Task: estimate the TPSS result for the NaLiTe (010) surface (Pnma) (9.1 Å thick layer).
Answer: theoretical smallest direct gap 2.377 eV

Q: What does r2SCAN meta-GGA give for the Ti4AlSiC2 (11-20) surface (P-6m2) (4.5 Å thick layer)?
A: The surface energy is 2.54 J/m².

Task: estimate the HSE06 hybrid DFT result for Mg3Si2 (P4/mbm).
Answer: density of states within about 0.4 eV of the Fermi level 0.215 states/eV per atom

Q: What does r2SCAN meta-GGA give for iridium-site ruthenium (5-fold site) in Ir5Ge7 (I4mm) (substitution level 1/15)?
A: The lattice constant a is 8.030 Å, the lattice constant c is 6.121 Å, the mean distance from the doped site to its 5 nearest neighbours is 2.408 Å and the change in volume per atom is -0.215 %.

Task: estimate the r2SCAN meta-GGA result for a neutral Ge vacancy (6-fold site) in IrPtGe2 (P21/m) (32-atom cell, from the pure elements).
Answer: defect formation energy 2.73 eV

Measurements on Cu2ZnSiTe4 (I-42m) find a band gap of 1.47 eV (tetragonal).
Task: estimate the PBE0-1/3 result for stannite-type Cu2ZnSiTe4.
Answer: theoretical widest gap near the Fermi level 2.197 eV and theoretical gap between filled and empty levels 2.197 eV

Task: estimate the r2SCAN meta-GGA result for a neutral zinc-on-hafnium antisite defect in MgZnHfO4 (Imma) (periodic cell with 28 atoms).
Answer: mean outward shift of the defect site's first shell of neighbours -0.011 Å and largest shift of a host atom 0.071 Å

Task: estimate the r2SCAN meta-GGA result for a neutral silver-on-gold antisite defect (next to 2 Pd and 6 Sn) in Pd3Au4AgSn8 (P-3m1) (periodic cell with 48 atoms).
Answer: density of states within about 0.4 eV of the Fermi level 0.349 states/eV per atom

Q: What does r²SCAN+SOC give for WPd12Sn3 (P4/mmm)?
A: The energy of formation is -0.35 eV per atom.

Task: estimate the DFT-LDA result for selenium-site chlorine in Zn3S2Se (P3m1) (substitution level 1/4).
Answer: theoretical widest gap near the Fermi level 1.705 eV and theoretical gap between filled and empty levels 0.000 eV

Q: What does HLE17 give for the neutral tellurium vacancy (site 2 of 3) in a sheet of Sb6STe8 (periodic cell with 30 atoms) (remark: doubtful)?
A: The ionization potential is 6.36 eV.

When bulk Si (Fd-3m) is measured, the band gap is 1.17 eV (indirect).
Task: estimate the HSE06 hybrid DFT result for the diamond cubic silicon (311) surface (Fd-3m) (16.4-Å-thick slab passivated with hydrogen).
Answer: theoretical band gap 1.48 eV

Task: estimate the vdW-DF-cx result for W7Ni6 (R-3m) (remark: doubtful: it includes the strain energy of another functional's geometry).
Answer: energy of formation -0.03 eV per atom

Q: What does r²SCAN+rVV10 give for the KRhSe2 (10-10) surface (P-3m1) (9.9 Å thick layer)?
A: The surface energy is 0.68 J/m².

Q: What does r2SCAN meta-GGA give for the CdZnS2 (110) surface (Pmn21) (13.7 Å thick layer)?
A: The surface energy is 0.41 J/m².

Q: What does r2SCAN meta-GGA give for copper-site nickel in CuFeCoGe2 (P2/c) (substitution level 1/6)?
A: The substitution energy is -0.34 eV.